transition-state theory on optB88-vdW//r2SCAN+rVV10 predicts that the reaction [C2H3O2]* + Ta(NMe2)5 → NMe2* + [C2H3O2]Ta(NMe2)4 (Ta(NMe2)5 = pentakis(dimethylamido)tantalum) at a full inhibitor layer of acetic acid (bound by AcOH + OH* → C2H3O2* + H2O; 3.4 per nm²), less one molecule per cell, on amorphous SiO2 with 4.1 OH per nm² (1.45 nm² cell, gas at 10 Pa) (remark: not checked against measurements; an unconfirmed saddle; one patch of a glass that a learned potential made; the separated products may be too high; the slab has a lower form; with estimated vibrations) has a log10 of the site-normalised net rate (s⁻¹) at 150 °C, parallel reactions not considered of -7.0, a log10 of the site-normalised net rate (s⁻¹) at 250 °C, parallel reactions not considered of -6.2 and a log10 of the site-normalised net rate (s⁻¹) at 350 °C, parallel reactions not considered of -5.7.